Compound & Space group & Functional & Formation energy per atom [eV atom⁻¹] \\
\hline
AgMnBrCl$_6$ & C2 & r²SCAN+U+rVV10 & -0.7 \\
K$_3$TlY$_2$O$_6$ & C2/m & DFT (r2SCAN) & -2.4 \\
CePuAs$_2$ & P4/mmm & r²SCAN+rVV10 & -1.5 \\
CsKPdS$_2$ & Imm2 & r²SCAN+rVV10 & -1.1 \\
Rb$_2$AgPu$_3$O$_{12}$ & R$\bar{3}$m & DFT (r2SCAN) & -2.2 \\
La$_2$Ni$_9$Sb & Cmmm & DFT (r2SCAN) & -0.3 \\
KLi$_2$BiCl$_6$ & R$\bar{3}$ & r²SCAN+rVV10 & -1.8 \\
Li$_3$Y$_2$TiS$_6$ & C2/m & DFT (r2SCAN) & -1.9 \\